Computed values

Zr₃IrRhAuZn₃ [P3, no. 143], Al at the Zn position (Al_Zn), substituted fraction x = 1/9
functional: r2SCAN+SOC
electronic density of states near the Fermi level (within about 0.4 eV): 0.564 states/eV per atom

Co₂Pd₃Ni₃ [Cm, no. 8]
functional: r2SCAN
electronic density of states near the Fermi level (within about 0.4 eV): 1.002 states/eV per atom
spin polarisation near the Fermi level: -72.00 %
maximum atom-resolved spin moment: 2.114 μ_B

SnGe [P-4m2], P substituting for Ge (next to 2 Ge and 2 Sn), 1 in 16
functional: r2SCAN
electronic density of states near the Fermi level (within about 0.4 eV): 0.131 states/eV per atom

Ba₆IrPt₂ [R-3, no. 148], Ag at the Ir position (Ag_Ir), substituted fraction x = 1/4
functional: LDA
electronic density of states near the Fermi level (within about 0.4 eV): 0.618 states/eV per atom

ordered PtGe₀.₅Si₀.₅ [P2₁/m, no. 11]
functional: r2SCAN
electronic density of states near the Fermi level (within about 0.4 eV): 0.252 states/eV per atom

HfNi11P [C2/m], neutral Ni vacancy (next to 10 Ni), 26-atom cell
functional: PBEsol
electronic density of states near the Fermi level (within about 0.4 eV): 1.410 states/eV per atom
spin polarisation near the Fermi level: -2.45 %
maximum atom-resolved spin moment: 0.051 μ_B

Sr₂Au₄InSi₃ [P-4m2, no. 115], Pt at the Au position (Pt_Au) (site 1 of 3), doped with 25% platinum
functional: r2SCAN-L
electronic density of states near the Fermi level (within about 0.4 eV): 0.428 states/eV per atom

ordered NiSi₀.₅Ge₀.₅ [P2₁, no. 4]
functional: PBEsol
electronic density of states near the Fermi level (within about 0.4 eV): 0.416 states/eV per atom
E_mix (ref. NiSi and NiGe, both P213): 20.51 meV/atom

Ti6MoFe [Fmmm]
functional: r2SCAN
electronic density of states near the Fermi level (within about 0.4 eV): 1.296 states/eV per atom

L12 TiPd₃
functional: TM
electronic density of states near the Fermi level (within about 0.4 eV): 0.826 states/eV per atom

ScPtIn₂ [Cmcm, no. 63]
functional: r2SCAN
electronic density of states near the Fermi level (within about 0.4 eV): 0.413 states/eV per atom

TiNb₇ [I4/mmm, no. 139], Cr at the Nb position (Cr_Nb) (site 2 of 3), substituted fraction x = 1/28
functional: HISS
electronic density of states near the Fermi level (within about 0.4 eV): 1.139 states/eV per atom

MgScPt [Pnma], neutral Sc-on-Mg antisite, 24-atom cell
functional: r2SCAN
electronic density of states near the Fermi level (within about 0.4 eV): 0.671 states/eV per atom

Nb₂V₃Al [R-3m, no. 166]
functional: r2SCAN
electronic density of states near the Fermi level (within about 0.4 eV): 1.054 states/eV per atom

Sc₃ZrGa₁₂ [P4/mmm, no. 123], Nb at the Sc position (Nb_Sc) (site 2 of 2), substituted fraction x = 1/6
functional: r2SCAN+SOC
electronic density of states near the Fermi level (within about 0.4 eV): 0.363 states/eV per atom

Ti₆Ga₂C [P4/mmm, no. 123], Nb at the Ti position (Nb_Ti) (12-fold site), substituted fraction x = 1/24
functional: HSE06
electronic density of states near the Fermi level (within about 0.4 eV): 0.656 states/eV per atom

Zr3IrGa5 [P31m], Sn substituting for Ga (12-fold site), 1 in 15
functional: rev-vdW-DF2
electronic density of states near the Fermi level (within about 0.4 eV): 0.481 states/eV per atom

Ti3CoAl8 [P2/m], neutral Co-on-Ti antisite (next to 10 Al and 2 Co), 24-atom cell
functional: HSE06
electronic density of states near the Fermi level (within about 0.4 eV): 0.345 states/eV per atom

pentaniobium trisilicide [Fmmm, no. 69], W at the Nb position (W_Nb) (4-fold site), substituted fraction x = 1/20
functional: r2SCAN-L
electronic density of states near the Fermi level (within about 0.4 eV): 0.455 states/eV per atom

PdPt₃P₂Te₆ [C2/m, no. 12]
functional: PBEsol
electronic density of states near the Fermi level (within about 0.4 eV): 0.349 states/eV per atom
E_mix (ref. Pd₂PTe₃ and Pt₂PTe₃, both P-3m1): 3.787 meV/atom

Ba₂CuGa₇ [C222, no. 21], Al at the Ga position (Al_Ga) (site 1 of 5), substituted fraction x = 1/21
functional: r2SCAN
remark: doubtful
electronic density of states near the Fermi level (within about 0.4 eV): 0.332 states/eV per atom

Ca2RuIr3Si4 [P-4m2], Fe substituting for Ru, 1 in 4
functional: r2SCAN
electronic density of states near the Fermi level (within about 0.4 eV): 0.450 states/eV per atom

CrIr3 [Pm-3m], Pt substituting for Cr, 25% Pt
functional: PBEsol
electronic density of states near the Fermi level (within about 0.4 eV): 0.882 states/eV per atom
spin polarisation near the Fermi level: 10.98 %
total magnetization of the cell: 2.303 μ_B
maximum atom-resolved spin moment: 1.137 μ_B

W₃Si₄ [I4/mmm, no. 139], Zn at the Si position (Zn_Si) (10-fold site), doped with 12.5% zinc
functional: SCAN
electronic density of states near the Fermi level (within about 0.4 eV): 0.275 states/eV per atom

3R-tantalum diselenide [R3m, no. 160], Bi at the Ta position (Bi_Ta), doped with 6.25% bismuth
functional: HSE06+D3(BJ)
electronic density of states near the Fermi level (within about 0.4 eV): 0.337 states/eV per atom

MgZr3 [P4/mmm]
functional: PBEsol
electronic density of states near the Fermi level (within about 0.4 eV): 1.014 states/eV per atom

Ba₂Rh₃PdSb₄ [C222, no. 21], Ge at the Sb position (Ge_Sb) (site 2 of 3), substituted fraction x = 1/12
functional: r2SCAN+D3(BJ)-ATM
electronic density of states near the Fermi level (within about 0.4 eV): 0.618 states/eV per atom

RuIr₃Co₃ [P6₃/m, no. 176], neutral vacant Ir site (Va_Ir), supercell of 28 atoms
functional: r2SCAN
electronic density of states near the Fermi level (within about 0.4 eV): 1.105 states/eV per atom
spin polarisation near the Fermi level: -5.01 %
maximum atom-resolved spin moment: 2.038 μ_B

La₂Pd₄Ga₃Al [P-4m2, no. 115], neutral vacant Pd site (Va_Pd) (site 3 of 3), supercell of 30 atoms
functional: HSE06
electronic density of states near the Fermi level (within about 0.4 eV): 0.563 states/eV per atom

Zr3Te2 [I4/mmm]
functional: mBEEF
electronic density of states near the Fermi level (within about 0.4 eV): 0.669 states/eV per atom

rhombohedral perovskite LaCuO₃, Sc at the La position (Sc_La), substituted fraction x = 1/8
functional: HSE06
electronic density of states near the Fermi level (within about 0.4 eV): 0.186 states/eV per atom

SrCa₂Zn₂ [P4/mbm, no. 127], Mg at the Zn position (Mg_Zn), substituted fraction x = 1/12
functional: r2SCAN
electronic density of states near the Fermi level (within about 0.4 eV): 0.736 states/eV per atom